Within hybrid DFT (HSE06), Mg3Bi2 (trimagnesium dibismuthide) (space group No. 206) is found to have a calculated energy gap of 1.02 eV. In experiments on Mg3Bi2 (amorphous), the optical gap is 0.26 eV (film, 85 K, as deposited, unannealed, optical absorption). Bi2SbSe (space group R-3m) was studied in r2SCAN+rVV10, where its shear elastic modulus equals 14 GPa and its Young modulus equals 39 GPa.